DFT results

DFT-HSE06 run on N-vacancy defect near the interface between Si₂N₂O and Si(001), d = 3.3 Å from interface 1 into a-Si₂N₂O, local coordination 3 × Si (remark: one site in one model; shallow levels aren't counted) finished: stable charge with the Fermi level at the VBM of Si = 1 e, stable charge with the Fermi level at the CBM of Si = -1 e